With r²SCAN+rVV10, we obtain for pyrochlore lanthanum hafnium oxide a density of 8.00 g/cm³, an energy above competing phases of -72 meV/atom and a cohesive energy of 7.70 eV/atom. Experiment gives it a density of 7.84 g/cm³ (pyrochlore).
With r²SCAN+rVV10, we obtain for monoclinic TbGaSn2O7 (P21/c) a density of 6.64 g/cm³ and an energy above competing phases of 153 meV/atom.